{"compound": "CrInO₃ (001)", "space_group": "Pnma", "system": "5.2 Å film", "method": "LDA+U", "remark": "not the ground state; doubtful: it includes the strain energy of another functional's geometry", "E_surf [J/m2]": 1.90}
{"compound": "BaScAgS2Se", "space_group": "Cmcm", "system": "(110) surface, 7.7 Å film", "method": "HSE", "E_surf [J/m2]": 0.38}
{"compound": "CuSbSe (100)", "space_group": "Pmn2₁", "system": "7.7 Å film", "method": "r²SCAN", "E_surf [J/m2]": 0.35}
{"compound": "MoTa₃ (100)", "space_group": "I4/mmm", "system": "6.9 Å film", "method": "HSE", "remark": "doubtful: it includes the strain energy of another functional's geometry", "E_surf [J/m2]": 2.80}
{"compound": "HfCuSiAs", "space_group": "P4/nmm", "system": "(100) surface, 3.6 Å film", "method": "HSE", "remark": "doubtful: it includes the strain energy of another functional's geometry", "E_surf [J/m2]": 1.52}
{"compound": "SnInAu₂Ba (110)", "space_group": "P4/nmm", "system": "4.9 Å film", "method": "PET-MAD-S 1.6 (machine-learned potential)", "E_surf [J/m2]": 0.61}
{"compound": "Nb3WMo8", "space_group": "Immm", "system": "(001) surface, 4.7 Å film", "method": "MACE-MPA-0 (machine-learned potential)", "E_surf [J/m2]": 3.38}
{"compound": "Fe₂WV (110)", "space_group": "P4/mmm", "system": "3.9 Å film", "method": "PET-OMat-S (machine-learned potential)", "E_surf [J/m2]": 2.72}
{"compound": "Fe₂LaSi (11-20)", "space_group": "R-3m", "system": "8.1 Å film", "method": "PET-OMat-S (machine-learned potential)", "E_surf [J/m2]": 1.48}
{"compound": "Au₆Ba₂Ge₃ (10-10)", "space_group": "P-62m", "system": "13.6 Å film", "method": "GGA-PBEsol", "E_surf [J/m2]": 0.57}
{"compound": "Co₃Si (101)", "space_group": "I4/mcm", "system": "4.0 Å film", "method": "r²SCAN", "remark": "doubtful", "E_surf [J/m2]": 1.79}
{"compound": "MgCd2S3", "space_group": "Cmc21", "system": "(010) surface, 3.5 Å film", "method": "HSE12s", "remark": "doubtful: it includes the strain energy of another functional's geometry", "E_surf [J/m2]": 0.34}
{"compound": "sodium nickel dioxide (NaNiO₂)", "space_group": "P2₁/c", "system": "(010) facet, 13.5 Å film", "method": "r²SCAN", "E_surf [J/m2]": 1.19}
{"compound": "HgAg₂GeS₃Se (010)", "space_group": "Cm", "system": "15.9 Å film", "method": "PET-OMat-S (machine-learned potential)", "E_surf [J/m2]": 0.22}
{"compound": "LaRh4In6", "space_group": "I-42m", "system": "(001) surface, 14.9 Å film", "method": "GGA-PBEsol", "E_surf [J/m2]": 1.25}
{"compound": "PtAs", "space_group": "P63/mmc", "system": "(10-10) surface, 13.4 Å film", "method": "HSE", "remark": "doubtful: it includes the strain energy of another functional's geometry", "E_surf [J/m2]": 0.58}
{"compound": "AuPt₂Sr₆ (10-10)", "space_group": "P-31m", "system": "12.9 Å film", "method": "SOGGA", "remark": "doubtful: it includes the strain energy of another functional's geometry", "E_surf [J/m2]": 0.69}
{"compound": "RhPdO2", "space_group": "R-3m", "system": "(10-10) surface, 3.5 Å film", "method": "HSE", "remark": "doubtful: it includes the strain energy of another functional's geometry", "E_surf [J/m2]": 1.69}
{"compound": "GaBaGeH (11-20)", "space_group": "P3m1", "system": "10.8 Å film", "method": "DFT-LDA", "remark": "doubtful: it includes the strain energy of another functional's geometry", "E_surf [J/m2]": 0.88}
{"compound": "Ag₂AuPt (11-20)", "space_group": "R-3m", "system": "7.0 Å film", "method": "optB88-vdW", "remark": "doubtful: it includes the strain energy of another functional's geometry", "E_surf [J/m2]": 1.52}
{"compound": "BeRbCl₃ (010)", "space_group": "Cmc2₁", "system": "13.7 Å film", "method": "PET-OMAD-S (machine-learned potential)", "E_surf [J/m2]": 0.09}
{"compound": "Al₃Ga₂IrSc₃ (10-10)", "space_group": "P-62m", "system": "17.2 Å film", "method": "PET-OMat-S (machine-learned potential)", "E_surf [J/m2]": 1.45}
{"compound": "Rh₃RuHf₄ (100)", "space_group": "I4/mmm", "system": "6.8 Å film", "method": "DFT-LDA", "remark": "doubtful: it includes the strain energy of another functional's geometry", "E_surf [J/m2]": 2.24}
{"compound": "Al₅Rh₄Ru (101)", "space_group": "P4/mmm", "system": "5.8 Å film", "method": "r²SCAN", "E_surf [J/m2]": 2.83}